HSE06 gives Sb_Pt (10-fold site) in Pt₂Ge [P31m, no. 157] (1 in 18) a DOS near EF (about ±0.4 eV) of 0.242 states/eV per atom.
HSE06 gives a neutral S vacancy (site 3 of 7) in W3SnS7Se [P3m1] (36-atom cell, from the pure elements) (remark: doubtful: it includes the strain energy of another functional's geometry) an E_f of -1.33 eV.
r²SCAN predicts that the (101) surface of Co3Si [I4/mcm] (4.0 Å film) has a net magnetic moment μ of 1.25 μ_B/atom.
r²SCAN predicts that Ti₂MoWCo₆Pt₆ [I-42m, no. 121] (remark: doubtful: it includes the strain energy of another functional's geometry) has a formation energy per atom of -0.31 eV/atom.
PBEsol gives Sn_Ir in IrGe₄ [P3₁21, no. 152] (1 in 6) a DOS near EF (about ±0.4 eV) of 0.305 states/eV per atom.
r²SCAN gives a (100)-oriented HfTa₂Ge₂ surface [P4/mbm, no. 127] (6.9 Å film) a vacuum work function of 4.45 eV.
r²SCAN+rVV10 gives Pb_Na (site 1 of 2) in Na₂TlSbI₆ [R3, no. 146] (1 in 8) a calculated largest gap near EF of 1.802 eV and a calculated gap between the highest occupied and lowest unoccupied levels of 0.000 eV.
r²SCAN gives a (100)-oriented Ti₂Al₅ surface [C2/m, no. 12] (17.0 Å film) a DOS near EF (about ±0.2 eV) of 0.664 states/eV per atom.
HSE06 gives a (101)-oriented Pt₂AgZn₂ surface [P4/mbm, no. 127] (10.5 Å film) a DOS near EF (about ±0.2 eV) of 0.248 states/eV per atom.
PBEsol gives the (11-20) surface of Ga2Al3As2Sb3 [R3m] (8.4 Å film) an electron affinity (EA) of 4.18 eV.
r²SCAN gives Co_Cr in CrIr₇ [Fm-3m, no. 225] (1 in 4) (remark: doubtful) a cell spin magnetic moment of 8.147 Bohr magnetons.
r²SCAN predicts that the (001) surface of TiRh2 [Pnma] (15.6 Å film) has a vacuum work function of 4.36 eV.
LDA gives Hg_Cu (site 1 of 2) in enargite-type Cu₃SbS₄ (1 in 12) a DOS near EF (about ±0.4 eV) of 0.376 states/eV per atom.
r²SCAN gives Si substituting for Sb (site 2 of 3) in Ga6P2AsSb3 [P3m1] (1 in 9) a lattice parameter along the a axis of 4.083 Å, a c-axis length of 20.27 Å, an average bond length at the dopant site (4 nearest neighbors) of 2.367 Å and a relative variation of the volume per atom of -2.147 %.
PBEsol gives Eu_Sr in SrZn₂Al₆ [P4/mmm, no. 123] (1 in 4) a lattice parameter along the a axis of 4.084 Å, a c-axis length of 9.798 Å, an average bond length at the dopant site (16 nearest neighbors) of 3.327 Å and a relative variation of the volume per atom of -0.780 %.
PBEsol predicts that W_Mo in VMoO₅ [P4/n, no. 85] (1 in 4) has a DOS near EF (about ±0.4 eV) of 0.246 states/eV per atom, a spin polarization around the Fermi energy of 21.55 % and a maximum atom-resolved spin moment of 0.359 Bohr magnetons.
WC gives a (010)-oriented TaV₅C₆ surface [C2/m, no. 12] (13.3 Å film) (remark: doubtful: it includes the strain energy of another functional's geometry) a surface formation energy of 3.26 J/m^2.
optB88-vdW predicts that TiTaCu [P4/nmm] (remark: doubtful: it includes the strain energy of another functional's geometry) has a formation energy per atom of -0.08 eV/atom.
TASK predicts that LaRhAl₄Si₂ [P4/mmm, no. 123] has a DOS near EF (about ±0.4 eV) of 0.252 states/eV per atom.
r²SCAN predicts that Gd_V in bcc V (1 in 32) (remark: doubtful: the cells may be in different spin or electronic states, so their differences needn't come from the stated change) has a substitutional energy of 2.08 eV.
r²SCAN gives Pd₅AgSn₃ [P6₃/mcm, no. 193] a V/N of 17.1 Å^3/atom.
r²SCAN predicts that VP4 [C2/c] has a mean bond length at the V site for 6-fold coordination of 2.379 Å.
r²SCAN predicts that OsInO₄ [P2₁/c, no. 14] has a calculated VBM–CBM gap of 0.00 eV.
PBEsol gives ordered LaAs₀.₅Sb₀.₅ [P4/mmm, no. 123] a V/N of 31.1 Å^3/atom.